{"compound": "rhombohedral PbHgS2 (lead mercury sulfide)", "space_group": "R3m", "system": "3 GPa", "method": "r²SCAN+D3(BJ)", "(V − V0)/V0 [%]": -4.040}
{"compound": "trigonal HfTaMoC3 (hafnium tantalum molybdenum carbide)", "space_group": "P-3m1", "system": "5 GPa", "method": "r2SCAN", "(V − V0)/V0 [%]": -1.561}
{"compound": "tetragonal TiMoRu3Co3 intermetallic", "space_group": "P4mm", "system": "6 GPa", "method": "r2SCAN", "(V − V0)/V0 [%]": -2.086}
{"compound": "hexagonal Hf5ZrN6 (hafnium zirconium nitride)", "space_group": "P-6m2", "system": "16 GPa", "method": "r2SCAN", "(V − V0)/V0 [%]": -4.985}
{"compound": "trigonal SnSi2CGe2", "space_group": "P3m1", "system": "8 GPa", "method": "rev-vdW-DF2", "(V − V0)/V0 [%]": -9.765}
{"compound": "tetragonal Sr2TiSnO6 (strontium titanium tin oxide)", "space_group": "P4/mmm", "system": "7.5 GPa", "method": "PBEsol", "(V − V0)/V0 [%]": -3.942}
{"compound": "tetragonal Cd5SeTe4", "space_group": "I4/mmm", "system": "3 GPa", "method": "r2SCAN", "(V − V0)/V0 [%]": -4.766}
{"compound": "trigonal NbTi2W3N6 (niobium titanium tungsten nitride)", "space_group": "P3m1", "system": "2.5 GPa", "method": "r2SCAN", "(V − V0)/V0 [%]": -0.718}
{"compound": "tetragonal In4P2AsSb", "space_group": "P-4m2", "system": "4 GPa", "method": "PBEsol", "(V − V0)/V0 [%]": -6.063}
{"compound": "tetragonal VHfZrNbO8", "space_group": "I-4", "system": "6 GPa", "method": "r2SCAN", "(V − V0)/V0 [%]": -2.913}
{"compound": "tetragonal CrFe4B2Si", "space_group": "I4/mcm", "system": "2.5 GPa", "method": "PBEsol", "(V − V0)/V0 [%]": -1.088}
{"compound": "Ag3CuCl2Br2", "space_group": "R-3m", "system": "at 4 GPa", "method": "PBE", "(V − V0)/V0 [%]": -7.412}
{"compound": "In2AlAsSb2", "space_group": "P3m1", "system": "at 2 GPa", "method": "PBEsol", "(V − V0)/V0 [%]": -3.616}
{"compound": "trigonal Pb3Ge13 (lead germanide)", "space_group": "P3m1", "system": "2 GPa", "method": "PBE", "(V − V0)/V0 [%]": -3.817}
{"compound": "trigonal Zr4In2BO", "space_group": "P-3m1", "system": "4 GPa", "method": "PBEsol", "(V − V0)/V0 [%]": -3.154}
{"compound": "trigonal MoSiC2", "space_group": "P3m1", "system": "12 GPa", "method": "PBEsol", "(V − V0)/V0 [%]": -4.702}